Calculations on K₅AgSe₃ in P6̄2m (-0.75% biaxial strain in the (0001) plane) with PBE+D3(BJ) yield an energy relative to the unstrained structure of 0.723 meV per atom and an average in-plane stress (tensile positive) of -0.454 GPa.
With PBEsol, we obtain for In₃GaAsSb₃ in Pmm2 (+0.8% uniaxial strain along [010]) an energy relative to the unstrained structure of 0.283 meV per atom and an axial stress under uniaxial loading (tensile positive) of 0.386 GPa.
With PBE, we obtain for Ru₂GeSi in P2₁ (-2.25% uniaxial strain along [010]) an energy relative to the unstrained structure of 3.819 meV per atom and an axial stress under uniaxial loading (tensile positive) of -3.982 GPa.
With LDA, we obtain for famatinite Cu₃SbS₄ (+1.5% biaxial strain in the (001) plane, other dimensions held) an energy relative to the unstrained structure of 4.805 meV per atom and an average in-plane stress (tensile positive) of 2.589 GPa.
With r²SCAN+D4, we obtain for lanthanum gallate (LaGaO₃) in Imma (+0.75% biaxial strain in the (010) plane) an energy relative to the unstrained structure of 1.374 meV per atom and an average in-plane stress (tensile positive) of 2.479 GPa.
Calculations on lithium bromide (LiBr) in P6₃/mmc (-2% biaxial strain in the (10-10) plane) with PBE yield an energy relative to the unstrained structure of 3.104 meV per atom and an average in-plane stress (tensile positive) of -1.185 GPa.
With MACE-MPA-0 (machine-learned potential), we obtain for Sr₂SnS₄ in Ama2 (-1.2% biaxial strain in the (010) plane) an energy relative to the unstrained structure of 1.900 meV per atom and an average in-plane stress (tensile positive) of -0.937 GPa.
With GFN1-xTB (tight binding), we obtain for InGa₃Al₂P₂As₄ in P1 (+1% uniaxial strain along [100]) an energy relative to the unstrained structure of 0.586 meV per atom and an axial stress under uniaxial loading (tensile positive) of 0.822 GPa.